Compound  Symmetry  Functional  Spin magnetic moment μ<sub>S</sub> on the scandium atom [Bohr magnetons]  Spin magnetic moment μ<sub>S</sub> on the cobalt atom [Bohr magnetons]
CoSc<sub>2</sub>  I4/mcm  DFT (PBEsol)  0.00  0.00